Compound	System	Method	Remark	Result
hydroxylated α-Al₂O₃(0001) surface bearing 15.3 bridging OH per nm²	reaction O-H* + P(NMe2)3 → O-P(NMe2)2* + HNMe2 (first ligand exchange), 1.37 nm² supercell	transition-state theory on r2SCAN+rVV10	this method missed its lab check on barriers; a lower path may exist	log10 surface reaction rate constant (s⁻¹, from the adsorbed state, 100 °C) -18.1; log10 surface reaction rate constant (s⁻¹, from the adsorbed state, 200 °C) -11.7; log10 surface reaction rate constant (s⁻¹, from the adsorbed state, 300 °C) -7.5; log10 surface reaction rate constant (s⁻¹, from the adsorbed state, 400 °C) -4.6
otherwise uncovered silicon (001) surface with 2×1 periodicity	reaction SiH2Cl* → SiH2* + Cl* (decomposition of an adsorbed fragment; the group's Cl moves to a surface Si atom that is three or more bonds from its site, and its Si atom bonds to a surface Si atom that is two bonds from its site) at the two atoms of one dimer (Ge-SiH2Cl and Ge-Cl), 2.36 nm² surface cell	transition-state theory on rev-vdW-DF2//r2SCAN+rVV10	r2SCAN+rVV10 missed its lab check on barriers; a state with two lone dangling bonds may have a lower, spin-polarized form; the reference surface relaxed to a lower form	log10[k(400 °C)/s⁻¹] 8.4; log10[k(600 °C)/s⁻¹] 9.2; log10[k(800 °C)/s⁻¹] 9.7
hydroxylated α-quartz SiO₂(0001) (9.7 geminal silanols/nm²)	etch step (*O)SiCl3 + HCl(g) + H2O(g) → *OH + H2O(g) + SiCl4(g) (HCl breaking the last Si-O back bond, with H2O as the proton's relay; once the site has reacted with 1 HCl), 1.44 nm² surface cell	transition-state theory on r2SCAN+rVV10	this method missed its lab check on barriers; a higher saddle may lie on the way; a proton is already shared or passed in the adsorbed state	log10 of the elementary-step rate constant in s⁻¹ from the adsorbed state at T = 25 °C -7.3; log10 of the elementary-step rate constant in s⁻¹ from the adsorbed state at T = 250 °C 1.9; log10 of the elementary-step rate constant in s⁻¹ from the adsorbed state at T = 600 °C 6.9
Si(110) surface with each topmost Si atom bonded to one H atom	etch step (*Si)(*SiH)2SiF + HF(g) + H2O(g) → (*Si)(*SiH)SiF2 + *SiH2 + H2O(g) (HF breaking the Si-Si chain bond, with H2O as the proton's relay), 1.25 nm² surface cell	transition-state theory on RPBE//r2SCAN+rVV10	r2SCAN+rVV10 missed its lab check on barriers; a lower path may exist	log10 of the elementary-step rate constant in s⁻¹ from the adsorbed state at T = 25 °C -23.4; log10 of the elementary-step rate constant in s⁻¹ from the adsorbed state at T = 250 °C -8.6